Simulation summary

## pseudomorphic Pb film on W(100)
GGA-PBEsol results
remark: the same calculation in r2SCAN+rVV10 missed its lab check on wetting; a layer relaxed to another structure in this method
energy cost per atom of growing monolayer 3 from strain-free bulk metal: 0.16 eV

## reaction [Sc(OH)$_3$(H$_2$O)$_3$] (distorted octahedral, S = 0) → [Sc(OH)$_3$(H$_2$O)$_2$] (trigonal bipyramidal, S = 0) in water, balanced by liquid water
PBE0-D3(BJ)/SMD//B3LYP-D4 with no outer waters results
remark: not checked against measurements
standard Gibbs energy change at 25 °C: 7.1 kJ/mol

## amorphous InGaZnO4 of low density (5.53 g/cm³), O atom (bonded to 2 In, 1 Ga and 1 Zn; 3.90 Å from the defect) at an O vacancy (charge +2; the missing O was bonded to 2 Ga and 1 Zn; nearest metals Ga at 1.8 Å, Zn at 2.0 Å, Ga at 2.1 Å, Ga at 3.3 Å and Ga at 3.7 Å)
r²SCAN results
remark: not checked against measurements; a learned potential made the glass; without the cell's charged background, about 0.2 eV higher per unit of positive charge; with the core hole its sign may differ
initial-state O 1s core-level shift (CLS) from the mean O binding energy in the defect-free film: 0.08 eV
initial-state O 1s core-level shift (CLS) from the same atom's binding energy in the pristine structure: 0.16 eV

## MnP-type RhSi(010) with 15.6 O atoms per nm², deposited at random and annealed, mean of 2 samples, 142 Å² surface cell
r2SCAN + Boltzmann transport results
remark: this method missed its lab check on pure metals
1 − p, with p the Fuchs specularity parameter (0 for specular reflection): 0.917
resistivity size-effect coefficient per surface, Δρ × t, thick-film limit, average over current directions: 182.58 μΩ cm nm
surface-scattering contribution to the resistivity–thickness product per surface, thick-film limit, current along [100]: 321.16 μΩ cm nm
surface-scattering contribution to the resistivity–thickness product per surface, thick-film limit, current along [001]: 45.54 μΩ cm nm

## asymmetric coincidence boundary in fcc Cu (Σ27, 35.4°, (1 -4 1)∥(-11 -4 5)) with an C interstitial, site ranked 47 of 65 from the most stable by a learned potential, 1.23 solute atoms per nm²
GGA-PBEsol results
remark: not checked against measurements
binding energy relative to the solute's most stable bulk Cu site, negative when bound: -0.31 eV

## polar Pca2₁ HfO$_2$ with cation-site fractions of 6.25% In and 6.25% Nb, stress-free, one quasi-random Hf28In2Nb2O64 cell, uniform polarization reversal with oxygen crossing the cation planes, through Pbcm
r2SCAN+rVV10 results
saddle-point volume per cation site: 32.32 Å3
calculated energy gap (at the transition state): 3.75 eV

## α-Sb$_2$Te$_3$, chromium substituting for antimony (Cr$_\text{Sb}$)
HSE06 results
remark: an unsure finite-size correction; spin-orbit coupling matters here, and is left out; less sure for a partly filled d or f shell; this method missed its lab check
(0/−) CTL above the VBM: 0.13 eV
(0/−) CTL below the CBM: 0.31 eV

## cubic InPd (space group #221), averaged over orientations, single crystal with fully diffuse surfaces
r2SCAN + spin-orbit coupling + a Boltzmann size-effect model results
remark: not checked against measurements; its bulk resistivity comes from a calculation that missed its lab check
thin-film resistivity at 295 K and 5 nm thickness: 19.3 μΩ-cm
thin-film resistivity at 295 K and 10 nm thickness: 15.0 μΩ-cm
thin-film resistivity at 295 K and 20 nm thickness: 12.6 μΩ-cm
thin-film resistivity at 295 K and 50 nm thickness: 11.3 μΩ-cm

## hexagonal HfOsSi (space group #189), r2SCAN structure
HSE06 + Boltzmann transport with a constant mean free path results
remark: not checked against measurements
orbital magnetoresistance with the field perpendicular to the current (three-axis average, field × mean free path = 100 T nm): 1.3 %
orbital magnetoresistance with the field perpendicular to the current (three-axis average, field × mean free path = 1000 T nm): 50 %
relative resistivity change from orbital motion in a longitudinal magnetic field, averaged over three axes at Bℓ = 100 T nm: 0.56 %
relative resistivity change from orbital motion in a longitudinal magnetic field, averaged over three axes at Bℓ = 1000 T nm: 12 %

## gaseous MoCl3, 10 Pa in 100 Pa of N2
unimolecular rate theory on PBE0-D3(BJ) results
remark: the same calculation in ωB97M-V missed its lab check on main-group rates
log10 of the upper limit to the total single-step unimolecular decomposition rate in s⁻¹ at 100 °C: -39.4
log10 of the upper limit to the total single-step unimolecular decomposition rate in s⁻¹ at 200 °C: -28.4
log10 of the upper limit to the total single-step unimolecular decomposition rate in s⁻¹ at 300 °C: -21.3
log10 of the upper limit to the total single-step unimolecular decomposition rate in s⁻¹ at 400 °C: -16.4

## H⁺ fragment ion production via e⁻ + C$_2$H$_4$ → C$_2$H$_3$ + H⁺ + 2e⁻ in the gas phase, parent molecule: ethylene
PBE0-D3(BJ)//ωB97X-D3(BJ) results
0 K thermochemical threshold energy: 18.19 eV

## aqueous conversion of [TaO(OH)$_3$(H$_2$O)$_2$] and C$_5$H$_2$F$_6$O$_2$ into [Ta(C$_5$HF$_6$O$_2$)(OH)$_4$] with elimination of 2 H$_2$O, ligand, in any protonation state: hexafluoroacetylacetonate
ωB97M-V/SMD//B3LYP-D4 with no outer waters results
remark: not checked against measurements, and ωB97M-V/SMD's mean absolute error on binding constants is 8.1 log units
log10(K$_{eq}$) at T = 25 °C: 9.2
Δ$_r$G° at 25 °C: -52.4 kJ/mol

## gas-phase reaction SiH3(nPr) → SiH4 + propene
PBE0-D3(BJ) results
modulus of the imaginary harmonic frequency of the transition structure: 954 cm^-1
d(C-H) of the breaking bond in the transition state: 1.700 Å
d(Si-C) of the breaking bond in the transition state: 2.125 Å
Si-H distance of the forming bond at the TS: 1.586 Å

## adsorbed Cu monomer on Ti(0001) stretched biaxially by 1.5%
r2SCAN+rVV10 results
remark: this method missed its lab check on metal adatoms
energy change on adsorbing an isolated atom on the surface (negative if bound): -3.601 eV

## gaseous YI2(OH), name: hydroxodiiodoyttrium
ωB97M-V//ωB97X-D3(BJ) results
remark: not checked against measurements; probably a little low, as the bonds to iodine come out too short
vertical EA: 1.05 eV
anion vertical detachment energy: 1.33 eV

## amorphous InGaZnO_x (In/Ga/Zn molar ratio 3/1/1), O atom (bonded to 2 In and 1 Ga; 2.65 Å from the defect) at interstitial H (charge -1; as H on metal; nearest metals In at 1.8 Å, Ga at 1.8 Å, In at 3.1 Å, Ga at 3.1 Å and In at 3.4 Å)
HSE06 on r2SCAN geometries results
remark: such values missed their lab check; a learned potential made the glass; usually not the lowest form at this charge
¹⁷O quadrupole coupling C_Q (eQV_zz/h): 5.23 MHz

## bare Ru(0001) slab, bis(ethylcyclopentadienyl)ruthenium adsorbed on a full inhibitor layer of butylamine (bound by BuNH2 → C4H10N* + ½ H2; 2.5 per nm²), 1.57 nm² cell
transition-state theory on rev-vdW-DF2//r2SCAN+rVV10 results
remark: not checked against measurements; with estimated vibrations
molecular desorption activation energy from the local Arrhenius slope at 250 °C: 0.64 eV
log10 of the molecular desorption rate constant in s⁻¹ at 150 °C: 10.6
log10 of the molecular desorption rate constant in s⁻¹ at 250 °C: 12.0
log10 of the molecular desorption rate constant in s⁻¹ at 350 °C: 13.0

## gaseous MgI
ωB97M-V//PBE0-D3(BJ) results
spin multiplicity of the lowest-energy spin state: 2

## SiBr$_2$I(ads) → SiBrI(ads) + Br(ads) on Si-terminated C54-phase TiSi$_2$(111)
harmonic transition-state theory on r2SCAN+rVV10//rev-vdW-DF2 results
remark: the same calculation in rev-vdW-DF2 missed its lab check on barriers
log10(k$_f$/s⁻¹) at 200 °C: 10.7
log10(k$_f$/s⁻¹) at 300 °C: 11.0
log10(k$_f$/s⁻¹) at 400 °C: 11.2
log10 of the reverse rate coefficient in s⁻¹ per surface site at 300 °C, for unit coverages of the reacting species: 10.2

## a Si dangling bond (backed by two O and one Si) near the interface of SiO2 on Si0.75Ge0.25(110) strained to Si, 1.4 Å into the amorphous SiO2 from interface 1, total charge 0, reaction: Si• + H2O → Si-OH + H
LC-ωPBE results
remark: one path at one site in one model; the released atom ends up bonded, not free; an end point may not be fully relaxed; the path dips below its start; not checked against measurements
reaction energy: -0.54 eV

## a free-standing (112) film of 8 cation layers cut from tetragonal (P42/nmc) ZrO2, indexed on a 3.6 × 3.6 × 5.2 Å cell, with 3 × (O added as a peroxide) on each face per 37 Å² cell
one-shot HSE06 on r2SCAN+rVV10 orbitals and geometries results
remark: not checked against measurements; the k-mesh can miss a band edge
ionisation energy I (mean of top and bottom faces): 8.11 eV
mean of the top- and bottom-surface EAs: 3.66 eV
calculated energy gap (counting any surface states): 4.46 eV

## cyclo[C(CHCH3)CHCHCHCH] adsorbed on Mo(110)
rev-vdW-DF2 results
nearest surface Mo distance from adsorbate C: 2.19 Å
max. C-C bond length (adsorbate): 1.52 Å

## polar orthorhombic (Pca21) Hf0.5Zr0.5O2 with Zn on 3.12% of the cation sites and compensating vacancies on 1.56% of the O sites, (111) film at 0% biaxial strain, one quasi-random Zr16Hf15ZnO63 cell
r2SCAN+rVV10 results
mean net Bader charge of Zn: 1.37 e
mean net Bader charge of Hf: 2.73 e
mean net Bader charge of Zr: 2.69 e
mean net Bader charge of O: -1.35 e

## the aqueous cleavage of the In-O bond of In(OH)2(H2O)-OSn(OH)3 (a cluster model of an oxide of In, Ga, Zn or Sn, such as IGZO or ITO) by HCl, 3 further explicit waters, etchant at 1 mol/L, its parts already together, a path on which the metal first binds the new group
ωB97M-V/SMD//B3LYP-D4 results
remark: this method missed its lab check; includes the metal's uptake of water; the metal may hold too few waters; forms with a further bridge, which can be much lower, were left out
Gibbs free energy of the reactant complex relative to the separated reactants at 25 °C: -130.4 kJ/mol
Gibbs energy of activation Δ‡G for TS1 measured from the isolated reactants (formation of the In-Cl bond, 25 °C): -96.0 kJ/mol
ΔG of the intermediate vs. separated reactants (bond intact, new ligand other than H2O on the metal, 25 °C): -152.6 kJ/mol
Gibbs energy of the In–O cleavage transition state (TS2) at 25 °C measured from the reactants at infinite separation: -106.0 kJ/mol
ΔG of the product complex vs. separated reactants (25 °C): -108.3 kJ/mol

## c-In$_2$O$_3$, lithium substituting for indium (Li$_\text{In}$), on the 24d site with 6 O neighbours at a mean 2.19 Å
HSE06 results
remark: this charge state isn't settled
nearest-neighbour distance d$_{NN}$ of Li (neighbour: O), charge +3: 1.86 Å
off-centre displacement of the Li atom at charge +3: 0.69 Å
nearest-neighbour distance d$_{NN}$ of Li (neighbour: O), charge +1: 2.00 Å
off-centre displacement of the Li atom at charge +1: 0.43 Å
nearest-neighbour distance d$_{NN}$ of Li (neighbour: O), charge 0: 2.09 Å
off-centre displacement of the Li atom at charge 0: 0.19 Å

## amorphous GaZnO_x (Ga/Zn = 1/5), Zn atom (bonded to 4 O at 1.94 to 2.02 Å), defect-free, quenched sample 1
HSE06 on r2SCAN geometries results
remark: such values missed their lab check; a learned potential made the glass
⁶⁷Zn NQCC (C_Q): -13.6 MHz

## dimer-reconstructed Si(100)-(2×1) surface with each dimer atom capped by one H, etch step H2O2(g) → H2O (near the surface, with no covalent bond to it) + O (on the site's own Si and its neighbour Si), with the surface's Si-Si parted (the first reaction of H2O2 near the Si-Si back bond of (*O)(*Si)(*SiH)SiH; O inserted in one of its back bonds), 1.18 nm² cell
transition-state theory on HSE06-D3(BJ)//r2SCAN+rVV10 with a CCSD(T) cluster correction results
remark: r2SCAN+rVV10 missed its lab check on barriers; another bond may react more easily
log10 of the rate per vacant site in s⁻¹ for barrier crossing from the gas phase, 1 Torr and 25 °C: -8.4
log10 of the rate per vacant site in s⁻¹ for barrier crossing from the gas phase, 1 Torr and 250 °C: -3.8
log10 of the rate per vacant site in s⁻¹ for barrier crossing from the gas phase, 1 Torr and 600 °C: -1.2
lg(k/s⁻¹) at 25 °C, reactant already adsorbed: -2.7
lg(k/s⁻¹) at 250 °C, reactant already adsorbed: 3.8
lg(k/s⁻¹) at 600 °C, reactant already adsorbed: 7.2

## cubic AlRu (space group #221), nitrogen at an interstitial site (N$_\text{i}$), under 1 bar of N2, if no compound forms
r2SCAN+rVV10 on rescaled r2SCAN geometries results
remark: not checked against measurements
log₁₀ c$_{eq}$ (dissolved N atoms per host atom, T = 100 °C): -8.9
log₁₀ c$_{eq}$ (dissolved N atoms per host atom, T = 400 °C): -6.9
log₁₀ c$_{eq}$ (dissolved N atoms per host atom, T = 800 °C): -5.9

## gaseous RhCp(PH3)⁻, anion of: (cyclopentadienyl)(phosphine)rhodium
ωB97M-V//ωB97X-D3(BJ) results
ground-state 2S + 1 value: 2

## polar orthorhombic (Pca21) Hf$_{0.5}$Zr$_{0.5}$O$_2$ with Yb on 12.5% of the cation sites and compensating vacancies on 3.12% of the O sites, stress-free, one quasi-random Hf14Zr14Yb4O62 cell, uniform polarization reversal with oxygen crossing the cation planes, through Pbcm
r²SCAN results
remark: the same calculation in r2SCAN+rVV10 missed its lab check; real films switch at far lower fields
intrinsic E$_c$ from the steepest slope of the path (forward): 24.0 MV/cm
intrinsic E$_c$ from the steepest slope of the path (backward): 29.8 MV/cm

## cubic Mg$_3$Ni$_2$Ti (space group #227), r2SCAN structure
HSE06 + Boltzmann transport with a constant mean free path results
remark: the same calculation in r2SCAN missed its lab check
apparent charge-carrier density from the modulus of the mean Hall constant at 295 K: 2.35 ×10²² cm⁻³
Hall mobility per nm of mean free path at 295 K: 1.15 cm² V⁻¹ s⁻¹

## amorphous SiO$_2$ film surface with an areal OH density of 4.1/nm², reaction OH* + Hthd → thd* + H2O (Hthd = 2,2,6,6-tetramethyl-3,5-heptanedione (enol)), 1.45 nm² cell, gas at 10 Pa
transition-state theory on r2SCAN+rVV10 results
remark: this method missed its lab check on sticking probabilities; one patch of a glass that a learned potential made; the slab has a lower form
log10 of net reaction events per site per second at 150 °C, disregarding competing reactions: -2.7
log10 of net reaction events per site per second at 250 °C, disregarding competing reactions: -2.6
log10 of net reaction events per site per second at 350 °C, disregarding competing reactions: -2.6
log10 of net reaction events per site per second at 450 °C, disregarding competing reactions: -2.6